PBE predicts that a sheet of WSSe (-0.5% biaxial strain in its plane) has an E$_{vac}$ − E$_{VBM}$ of 5.34 eV.